Simulation summary

RPBE gives a (131)-oriented surface of Ga3ZnTi2 in Cmmm, no. 65 (remark: on (131), next to Ti) a barrier to splitting gaseous H2O in RPBE of 0.17 eV, a barrier to splitting adsorbed H2O in RPBE of 0.58 eV, a transition-state energy for splitting H2O in RPBE of 0.171 eV and an energy of H2O's fragments side by side in RPBE of -0.99 eV.

RPBE gives the (111) surface of MgPtIn in F-43m (remark: on the Mg side of (111), with the saddle 0.07 eV below the gas) a barrier to splitting gaseous H2O in RPBE of 0.00 eV.

RPBE predicts that a (101)-oriented surface of MnHfSi in Pnma, no. 62 (remark: on (101), with the saddle 0.45 eV below the gas) has a barrier to splitting gaseous H2O in RPBE of 0.00 eV.

RPBE predicts that the (110) surface of B2 TiCo in Pm-3m (remark: on (110), with the saddle 0.31 eV below the gas) has a barrier to splitting gaseous H2O in RPBE of 0.00 eV.

RPBE predicts that a (11-21)-oriented surface of Ti2P in P-62m, no. 189 (remark: on the second side of (11−21), with the saddle 0.70 eV below the gas) has a barrier to splitting gaseous H2O in RPBE of 0.00 eV.

RPBE gives a (10-10)-oriented surface of CuHf5Sb3 in P6_3/mcm, no. 193 (remark: on (10−10), with the saddle 0.05 eV below the gas) a barrier to splitting gaseous H2O in RPBE of 0.00 eV.

RPBE gives the (010) surface of TiGeSi in Cmcm (remark: on (010), O next to Ge, H to Ge and Ti) a barrier to splitting gaseous H2O in RPBE of 1.15 eV, a barrier to splitting adsorbed H2O in RPBE of 1.21 eV and a transition-state energy for splitting H2O in RPBE of 1.146 eV.

RPBE predicts that a (021)-oriented surface of Cu2NiLi in Cmmm, no. 65 (remark: on (021), O next to Li, H to Cu and Ni) has a barrier to splitting gaseous H2O in RPBE of 0.37 eV, a barrier to splitting adsorbed H2O in RPBE of 0.82 eV and a transition-state energy for splitting H2O in RPBE of 0.37 eV.